{"formula": "NaLiGa2Te4", "sg": "C2", "xc": "r²SCAN+rVV10", "net magnetic moment [μB per atom]": 0.00}